First-principles data

* orthorhombic BeSiN2 [Pna21]: a switching path (energies and Berry phases in r2SCAN) intrinsic coercive electric field E_c 62.0 MV/cm
* RbBiFe2O5 [Cmc21]: a switching path (energies and Berry phases in r2SCAN+rVV10) intrinsic coercive electric field E_c 32.5 MV/cm